## ordered GeSe₀.₂₅S₀.₇₅ in P1̄, Li_Ge, ordered alloy, Wyckoff position 2i, coordinated by 3 S at a mean distance of 2.44 Å, growth conditions minimizing its formation energy, μ_Li = -2.18 eV and μ_Ge = 0 eV referenced to the elemental phases
r²SCAN+rVV10 with HSE06 band edges results
remark: not checked against measurements
formation energy with Fermi level at valence band top (charge -1): 0.99 eV
formation energy with Fermi level in mid gap: 0.18 eV

## MgZnO2 in Pmc21, interstitial B, an ordered alloy, in the growth that favours it most, with chemical potentials relative to the elements of -2.01 eV for B
r²SCAN with HSE06 band edges results
remark: a lower state may be missing; the host itself is unstable; the chemical potentials are unsure; not checked against measurements
formation energy with Fermi level at valence band top (charge +2): -0.99 eV
formation energy with Fermi level at valence band top (charge +1): 1.37 eV

## Si₂CN₄ (silicon carbodiimide nitride) in Aea2, Clᵢ, growth conditions chosen to minimise the dopant's formation energy, Cl chemical potential -1.2 eV referenced to the element
r²SCAN with HSE06 band edges results
remark: a lower state may be missing; not checked against measurements
formation energy with Fermi level at valence band top (charge -2): 11.01 eV

## ordered Mg₀.₂₅Zn₀.₇₅Se in P4̄3m, Ti_Mg, atomically ordered alloy, growth limit most favourable to defect formation, titanium and magnesium chemical potentials of -0.95 and -1.26 eV, respectively, measured from the elements
r²SCAN with HSE06 band edges results
remark: not checked against measurements
formation energy with Fermi level at valence band top (charge +2): -1.58 eV
formation energy with Fermi level at valence band top (charge +1): -0.71 eV
formation energy with Fermi level at valence band top (charge 0): 0.96 eV
formation energy with Fermi level in mid gap: 0.61 eV